Calculated properties

rev-vdW-DF2 predicts that a sheet of In2SbCl [P-6m2] (1 layer) has a formation enthalpy of -0.21 eV atom⁻¹.
MACE-MPA-0 (machine-learned potential) predicts that the (112̄0) surface of 2H-SiC [P6₃mc] (hydrogen-terminated film, 9.3 Å thick) has a surface formation energy with respect to the bulk and H₂ molecules of -0.378 J m-2.